DFT results

[ωB97X-D3(BJ)] gaseous RhCl2(OH), name: dichloro(hydroxo)rhodium (remark: a ground state's spin is unsure): Hirshfeld charge on the Rh atom = 0.50 e, Hirshfeld charge on each Cl atom = -0.20 e, Hirshfeld charge on the hydroxo ligand = -0.11 e
[r2SCAN+rVV10] individual Ru atom on the (111) surface of Ni (remark: this method missed its lab check on barriers): hopping diffusion barrier in the easiest direction = 0.083 eV
[LC-ωPBE-D3(BJ)/SMD//B3LYP-D4] the aqueous cleavage of the Si-O bond of SiF3-OSO2OH (a cluster model of SiO2 in sulfuric acid) by F⁻, 3 further explicit waters, etchant at 1 mol/L, associative path (remark: this method missed its lab check; the change with temperature is unreliable): log10 of the Eyring rate per bond in s⁻¹ (80 °C, 1 mol/L of etchant) = 9.1
[r2SCAN+rVV10//rev-vdW-DF2] MoOI* dissociation to MoO* + I* at the (110) surface of molybdenum (remark: the same calculation in rev-vdW-DF2 missed its lab check): activation barrier from the adsorbed reactant = 0.35 eV
[scalar-relativistic r2SCAN] pair of neutral Co atoms in vacuum, lowest-energy electronic state found: highest occupied orbital energy (0.6 Å apart) = -4.86 eV, highest occupied orbital energy (0.7 Å apart) = -4.38 eV, highest occupied orbital energy (0.8 Å apart) = -4.48 eV, highest occupied orbital energy (0.9 Å apart) = -4.48 eV, highest occupied orbital energy (1 Å apart) = -4.52 eV, highest occupied orbital energy (1.1 Å apart) = -3.99 eV
[r2SCAN with HSE06 band edges] HfZrO4 (hafnium zirconate) (P-1), substitutional silicon on the oxygen site, chemically ordered alloy, 2i lattice site, neighbour shell of 1 Hf, 2 Zr and 1 O with mean radius 2.20 Å, chemical potential limit most favourable to the defect (Si: -0.02 eV, O: -4.64 eV, pure elements taken as zero) (remark: an unsure finite-size correction; not checked against measurements): formation energy with Fermi level at valence band top (charge +6) = -14.57 eV, formation energy with Fermi level at valence band top (charge +5) = -11.54 eV, formation energy with Fermi level at valence band top (charge +4) = -9.60 eV, formation energy with Fermi level in mid gap = 1.16 eV
[r2SCAN+rVV10//rev-vdW-DF2] CH3OH* → CH2OH* + H* on ethylbenzene-precovered Ru(0001) (1.3 molecules/nm²), 1.59 nm² cell, PhEt: ethylbenzene (remark: the same calculation in rev-vdW-DF2 missed its lab check on clean surfaces' barriers; any barrier to entering the layer is left out): energy of the transition state relative to the gas-phase reactant = -0.02 eV
[r²SCAN] wurtzite ZnO (P63mc), Ag on Zn's site, charge -1 (remark: such values missed their lab check, which had only other elements): initial-state Zn 2p binding-energy shift from the perfect crystal (one atom 3.2 Å from the defect's centre, the lower in value of 2 sorts there) = -0.50 eV, initial-state Zn 2p binding-energy shift from the perfect crystal (mean over 3 atoms 3.2 Å from the defect's centre, the higher in value of 2 sorts there) = -0.44 eV, initial-state Zn 2p binding-energy shift from the perfect crystal (mean over 8 atoms 3.3 Å from the defect's centre) = -0.49 eV
[ωB97X-D3(BJ)] gas-phase reaction Al(CH3)3 + Si(NH2)4 → Al(CH3)2(NH2) + Si(CH3)(NH2)3, second reactant: a molecular model of an amino group; surface modeled: silicon nitride: activation entropy at 298 K and 1 bar (from separated reactants, singlet path) = -196.0 J/(mol K), zero-point contribution to the activation enthalpy (from separated reactants, singlet path) = 14.3 kJ/mol
[PBE0-D3(BJ)] gas-phase reaction Nb(OEt)5 → Nb(OEt)4 + OEt (remark: not checked against measurements): bond dissociation enthalpy at 298 K = 356.8 kJ/mol, reaction entropy at 298 K and 1 bar = 216 J/(mol K)
[CCSD(T)//ωB97X-D3(BJ)] gaseous Al(OMe), name: methoxoaluminium (remark: not checked against measurements): vertical ionization energy = 8.86 eV, adiabatic ionization energy = 8.74 eV
[r2SCAN+rVV10] hydroxylated (0001) surface of α-Al2O3 with a bridging OH density of 15.3 nm⁻², F atom (bonded to Zr; accepting an H bond from O; one of 3 alike) of intact adsorbed ZrF4, 0.73 nm⁻² coverage: bond length F-Zr = 1.97 Å, hydrogen-bond length from H to its acceptor (accepted from O) = 1.77 Å, height above the adsorbate-free surface's top heavy atom = 2.1 Å